Computed values

Task: estimate the DFT-PBEsol result for the (010) surface of Ta2O5 (Pmmn) (13.1 Å film).
Answer: E_vac − E_VBM 5.7 eV

Q: What does DFT-PBEsol give for the (110) face of cubic FeCo (Pm-3m) (5.9 Å thick layer)?
A: The work function φ is 5.0 eV.

Task: estimate the r²SCAN+D3(BJ) result for a phosphorus-for-sulfur substitution in trigonal Bi3Te2S (P-3m1) (1 of 6 replaced).
Answer: substitution energy 1.4 eV

Task: estimate the MACE-MPA-0+D3(BJ) (machine-learned potential) result for the (10-10) face of InGaO3 II (5.8 Å thick layer).
Answer: specific surface energy 1.0 J/m²